First-principles data

DFT (PBEsol) gives a neutral Sn vacancy in MgScPd4Sn2 (R-3m) (32-atom cell, from the pure elements) a formation energy of 2.62 eV.
MACE-MPA-0 (machine-learned potential) predicts that a neutral Al-on-Cr antisite in tetragonal CrCuAl₂ (P4/mmm) (32-atom cell, chemical potentials of the pure elements) has a formation energy of 0.76 eV.
HSE06 hybrid DFT predicts that a neutral Hf vacancy in cubic MgHfNi₄ (F4̄3m) (24-atom cell, chemical potentials of the pure elements) (remark: doubtful: it includes the strain energy of another functional's geometry) has a formation energy of 2.83 eV.
GAM predicts that a neutral Sc vacancy in cubic Sc₃SiC (Pm3̄m) (40-atom cell, chemical potentials of the pure elements) (remark: doubtful: it includes the strain energy of another functional's geometry) has a formation energy of 2.67 eV.
DFT (PBEsol) gives a neutral Cu vacancy in tetragonal NbVCu₂Ge₄ (P4mm) (32-atom cell, chemical potentials of the pure elements) a formation energy of 0.67 eV.
HSE06 hybrid DFT gives a neutral Pd-on-Au antisite (site 3 of 7) in PdAu14In (Amm2) (32-atom cell, from the pure elements) (remark: doubtful: it includes the strain energy of another functional's geometry) a formation energy of -0.40 eV.
HSE06 hybrid DFT predicts that a neutral Sr vacancy in tetragonal Sr₂Pt₄Zn₃In (P4̄m2) (30-atom cell, chemical potentials of the pure elements) (remark: doubtful: it includes the strain energy of another functional's geometry) has a formation energy of 3.61 eV.
SCAN predicts that a neutral vanadium vacancy in triclinic SrBiVO₅ (P1̄) (32-atom cell, chemical potentials of the pure elements) (remark: doubtful: it includes the strain energy of another functional's geometry) has a formation energy of 12.32 eV.